DFT results

compound & system & functional & remark & E$_{seg}$ at the most stable segregation site, relative to a substitutional site in bulk CuAl$_{2}$ (negative if bound) [eV] \\
\hline
theta-phase CuAl$_{2}$, (101)[010] symmetric tilt GB, Cl on Al site & 0.92 nm² per solute atom & RPBE & not checked against measurements; a lower structure of the clean boundary exists; the solute relaxes over 1 Å off that site & -1.04 \\